Crystal; Case; Functional; Remark; Result
Ga vacancy near the Al2SiO5/GaN(0001) interface; 3.5 Å into the GaN from interface 1, the Ga face, (0001), of GaN against Al2SiO5; TASK; "one site in one model; the same calculation in HSE06 missed its lab check"; transition level above valence band of GaN (-2/-3) 1.92 eV
hexagonal gallium nitride; interstitial hydrogen atom adjacent to nitrogen-site arsenic, charge 0, spin 1/2, about Cs symmetry, nucleus: Ga with 1 H at 1.82 Å and 3 N at 1.96 to 1.97 Å, with the most spin; DD-PBE0 on HSE06 geometries; this charge is never the stable one; "quadrupole coupling eQVzz/h of ⁶⁹Ga 16.2 MHz; net spin on the atom (in its Voronoi cell) 0.237 electrons"
GaF3(01-12) at its fivefold site; reaction Ga* + 3 F* + pyridine(g) → Ga vacancy + GaF3(py)(g) (py = pyridine) at a top Ga atom (originally bonded to 5 F), 2.01 nm² cell; RPBE//r²SCAN+rVV10; not checked against measurements; overall reaction energy per atom removed 0.95 eV
hydroxyl-covered (0001) face of alpha-Al2O3 bearing 15.3 bridged OH groups per square nanometre; "C atom (bonded to H, 2 C and Mg; one of 2 alike) of intact adsorbed Mg(EtCp)2, coverage 0.73 per nm²"; r²SCAN on r²SCAN+rVV10 geometries; partly dissociated, with a bond stretched by over 18%; "Bader charge of C (ground state) -0.34 e; Bader charge of C (with the core hole, counting its charge) -1.35 e; adsorbate's gain of Bader electrons with the core hole (which overstates the charge transfer) 0.11"
Zn atom dissolved interstitially in amorphous Ta39Al14N47; relaxed from the largest voids, mean over sites; DFT (r2SCAN); a learned potential made the glass; "Bader charge of Zn (at rest) 0.15 e; Bader volume of Zn (at rest) 13.9 Å³; magnetic moment of Zn (at rest) 0 μB; distance from Zn to its nearest atom (at rest) 2.06 Å"
a bilayer of GaSe-type Ga2SSe (S-Ga-Ga-Se from the bottom) sliding from AbbA BccB to AbbA CaaC stacking; sites lettered from the bottom, anions in capitals; r²SCAN+rVV10; -; lattice constant (fixed at the lone layer's) 3.664 Å
Ni_1 on clean MgO(100); -; rev-vdW-DF2; "the same calculation in r2SCAN+rVV10 missed its lab check on barriers; assumes that the spin changes freely along the path"; hopping diffusion barrier in the easiest direction 0.801 eV
clean aluminum (111) surface; ordered monolayer of the carboxylic acid C9H18O2 (R-COOH → RCOO* + ½ H2, R = octyl), 3.63 molecules per nm², 1 per cell; rev-vdW-DF2; "not checked against measurements; a thicker slab binds a little more weakly"; "reaction energy per molecule (from the uncoated surface and the gas, negative if favourable) -2.38 eV; reaction energy per area (from the uncoated surface and the gas, negative if favourable) -8.6 eV/nm²"
heterobilayer of HfSSe atop SnS2 obtained from AbC CaB stacking by shifting the upper layer 5/12 of the cell's long diagonal, S-Hf-Se from the bottom; sites lettered from the bottom, anions in capitals, strained to a common lattice, AbC AbC is at 1/3; r²SCAN+rVV10; not checked against measurements; "energy relative to AbC AbC stacking 10.05 meV per unit cell; interlayer spacing between the facing atomic planes 3.104 Å; electrostatic potential step (vacuum above minus below) -16.5 mV"
bare monoclinic ZrO2(001); ordered monolayer of the alcohol C4H10O (R-OH → RO* + H*, R = butyl, H* on a surface anion), 2.48 molecules per nm², 2 per cell; rev-vdW-DF2; -; "number of gauche bonds in the tails 0 per cell; mean number of bonds to the surface 2 per molecule; mean bond length from the molecule's O to the surface's Zr 2.17 Å"
Zn2SnO4 (P4122) with W replacing 12.5% of the Zn atoms, i.e. 3.1×10²¹ W atoms per cm³; periodic array of neutral dopants, site beside 6 O, at the undoped r2SCAN lattice, site symmetry 2, no spin-orbit coupling; HSE06 on r²SCAN geometries; not checked against measurements; Fermi level above the conduction band edge (undoped host with as many electrons in jellium) 2.056 eV
4H-silicon carbide; silicon-site vanadium adjacent to silicon-site phosphorus, 4H polytype, charge +1, spin 1/2, on the quasi-cubic site of Si and the quasi-cubic site of Si, about C1 symmetry; hybrid DFT (HSE06); -; "net spin on all the C atoms -0.08 electrons; net spin on all the P atoms 0.01 electrons; net spin on all the Si atoms 0.05 electrons; net spin on all the V atoms 1.02 electrons"